Formula, Symmetry, Case, Method, Result
B2 NiMn, -, -, MS1, N(E) within ~0.4 eV of E_F 0.468 states/eV per atom; near-E_F spin polarization -32.12 %; maximum local spin moment 3.829 μ_B
InMnGaF6, P312, "(11-20) surface, 5.4 Å film", HSE06, magnetic moment 0.56 μ_B/atom